Computed values

crystal & space group & case & functional & remark & result \\
\hline
HfTiSi4 & P2/c & - & PBEsol & - & density of states within about 0.4 eV of the Fermi level 0.338 states/eV per atom \\
BaCuP & P63/mmc & - & LDA & - & density of states within about 0.4 eV of the Fermi level 0.264 states/eV per atom \\
TaMoS4 & Pmmn & As substituting for S (next to 1 Mo and 2 Ta), 1 in 16 & optB88-vdW & - & density of states within about 0.4 eV of the Fermi level 0.490 states/eV per atom \\
Ti6GaBSb & P-6 & neutral Ti vacancy (14-fold site), 27-atom cell & PBE & - & density of states within about 0.4 eV of the Fermi level 0.983 states/eV per atom \\
tetragonal FSi$_2$Y$_3$ & P-4m2 & neutral Va$_{\mathrm{Si}}$, supercell of 24 atoms & PBE & - & density of states within about 0.4 eV of the Fermi level 0.721 states/eV per atom \\
cubic LiPd$_3$ & Pm-3m & Pb$_{\mathrm{Li}}$, substituted fraction x = 1/8 & revPBE & - & density of states within about 0.4 eV of the Fermi level 0.854 states/eV per atom \\
trigonal AlInPSb & P3m1 & Mg$_{\mathrm{In}}$, 25% Mg substitution & r²SCAN & - & density of states within about 0.4 eV of the Fermi level 0.134 states/eV per atom \\
hexagonal MoSe$_4$Ta & P-6m2 & S$_{\mathrm{Se}}$ (next to 3 Mo), substituted fraction x = 1/16 & PBE & - & density of states within about 0.4 eV of the Fermi level 0.359 states/eV per atom \\
hexagonal As$_2$CCa$_2$Y$_2$ & P-6m2 & neutral Va$_{\mathrm{C}}$, supercell of 28 atoms & r²SCAN & - & density of states within about 0.4 eV of the Fermi level 0.268 states/eV per atom \\
Heusler MnNi$_2$Sn & - & In$_{\mathrm{Sn}}$, 12.5% In substitution & PBEsol & - & density of states within about 0.4 eV of the Fermi level 0.657 states/eV per atom; spin polarisation near the Fermi level -26.98 %; net spin moment of the cell 31.71 μB; largest spin moment on one atom 3.470 μB \\
TaWMoN3 & R3 & neutral Mo-on-Ta antisite, 24-atom cell & PBEsol & - & density of states within about 0.4 eV of the Fermi level 0.479 states/eV per atom \\
rock salt hafnium(III) nitride & Fm-3m & W$_{\mathrm{Hf}}$, 12.5% W substitution & PW91 & - & density of states within about 0.4 eV of the Fermi level 0.309 states/eV per atom \\
CrNbS$_2$Se$_2$ & - & two-dimensional (2D) nanosheet & PW91 & - & density of states within about 0.4 eV of the Fermi level 0.427 states/eV per atom; spin polarisation near the Fermi level 15.59 %; largest spin moment on one atom 2.677 μB \\
trigonal Al$_2$CNZr$_4$ & P-3m1 & - & LDA & - & density of states within about 0.4 eV of the Fermi level 0.375 states/eV per atom \\
Al4B4N7As & Pm & - & rVV10 & - & density of states within about 0.4 eV of the Fermi level 0.060 states/eV per atom \\
orthorhombic CoHf$_3$Hg$_2$Y$_3$ & Amm2 & - & PBEsol & - & density of states within about 0.4 eV of the Fermi level 1.154 states/eV per atom \\
cubic Cu$_7$Ni & Fm-3m & - & SCAN & - & density of states within about 0.4 eV of the Fermi level 0.345 states/eV per atom \\
ThCr2Si2-type Ir$_2$Si$_2$Y & - & neutral N$_{\mathrm{i}}$, supercell of 25 atoms & RPBE & - & density of states within about 0.4 eV of the Fermi level 0.277 states/eV per atom \\
In2Al2PSb3 & R3m & Ge substituting for P, 1 in 4 & PBEsol & - & density of states within about 0.4 eV of the Fermi level 0.148 states/eV per atom \\
L21 Cu$_2$InLa & - & Pt$_{\mathrm{Cu}}$, substituted fraction x = 1/16 & r²SCAN & - & density of states within about 0.4 eV of the Fermi level 0.438 states/eV per atom \\
tetragonal NTaV & P4/nmm & neutral N$_{\mathrm{i}}$, supercell of 24 atoms & LDA & - & density of states within about 0.4 eV of the Fermi level 0.445 states/eV per atom \\
trigonal PtSe$_3$TeZr & P3m1 & neutral Zr$_{\mathrm{Pt}}$, supercell of 24 atoms & PBE+D3(BJ) & - & density of states within about 0.4 eV of the Fermi level 0.291 states/eV per atom \\
trigonal Ge$_2$Sn & P-3m1 & neutral Va$_{\mathrm{Ge}}$ (next to 3 Ge and 1 Sn), supercell of 24 atoms & PBE & - & density of states within about 0.4 eV of the Fermi level 0.314 states/eV per atom \\
orthorhombic GeIrPtSi & Pmc2$_1$ & neutral N$_{\mathrm{i}}$, supercell of 32 atoms & TPSS & - & density of states within about 0.4 eV of the Fermi level 0.198 states/eV per atom \\
monoclinic MoN$_2$Ti & C2/m & W$_{\mathrm{Mo}}$ (site 3 of 3), substituted fraction x = 1/8 & PBEsol & - & density of states within about 0.4 eV of the Fermi level 0.355 states/eV per atom \\
rhombohedral HgLi$_4$Rh$_2$Si & R3m & Ga$_{\mathrm{Si}}$, substituted fraction x = 1/4 & LDA & - & density of states within about 0.4 eV of the Fermi level 0.367 states/eV per atom \\
orthorhombic Ag$_6$SbSn & Pmm2 & neutral Sb$_{\mathrm{Ag}}$ (site 3 of 4), supercell of 32 atoms & PBE & - & density of states within about 0.4 eV of the Fermi level 0.285 states/eV per atom \\
hexagonal Mo$_3$S$_8$Ti & P-6m2 & Nb$_{\mathrm{Mo}}$ (site 2 of 2), 16.7% Nb substitution & PBEsol & - & density of states within about 0.4 eV of the Fermi level 0.235 states/eV per atom \\
Heusler GaLiPd$_2$ & - & neutral Va$_{\mathrm{Ga}}$, supercell of 32 atoms & PBEsol & doubtful & density of states within about 0.4 eV of the Fermi level 0.294 states/eV per atom \\
trigonal GaIrTh & P31m & Ag$_{\mathrm{Ir}}$ (next to 3 Ga and 6 Th), substituted fraction x = 1/9 & r²SCAN & - & density of states within about 0.4 eV of the Fermi level 0.573 states/eV per atom \\
orthorhombic GeSiTi & Imm2 & Al$_{\mathrm{Ge}}$, 11.1% Al substitution & PBE & - & density of states within about 0.4 eV of the Fermi level 0.566 states/eV per atom \\
murashkoite (iron(III) phosphide) & - & neutral N$_{\mathrm{i}}$, supercell of 32 atoms & r²SCAN & - & density of states within about 0.4 eV of the Fermi level 0.236 states/eV per atom; spin polarisation near the Fermi level -1.53 %; net spin moment of the cell 0.461 μB; largest spin moment on one atom 1.035 μB \\